{"formula": "α-cristobalite SiO2(101) slab bearing 4.9 single silanols (≡Si-OH) per square nanometer of surface", "case": "band of the O-H stretch of OH bonded to Ge (one mode per cell) at the reacting site before the step Ge-O-H* + Hf(NMe2)4 → Ge-O-Hf(NMe2)3* + HNMe2 (earlier: GeCl4 binds at O-H and loses Cl as HCl, then H2O replaces the grafted group's Cl with OH, releasing HCl (three times)), 1.6 nm² supercell", "xc": "r²SCAN+rVV10", "remark": "not checked against measurements", "infrared intensity (per cell, field normal to the surface) [km/mol]": 62}